Simulation summary

Compound	System	Functional	Remark	Infrared intensity I<sub>⊥</sub> (per cell, field perpendicular to the surface plane) [km/mol]
α-cristobalite SiO<sub>2</sub>(101) surface with 4.9 single silanol groups per nm²	band of the Si-O stretch of O bonded to Mg and Si (the higher in wavenumber of 2 such; one mode per cell) at the reacting site before the step Mg-O-H* + Hf(NMe2)4 → Mg-O-Hf(NMe2)3* + HNMe2 (earlier: MgCp2 binds at O-H and loses Cp as CpH, then H2O replaces the grafted group's Cp with OH, releasing CpH), 1.6 nm² cell	r2SCAN+rVV10	not checked against measurements; other bonds also changed, which the equation doesn't show	220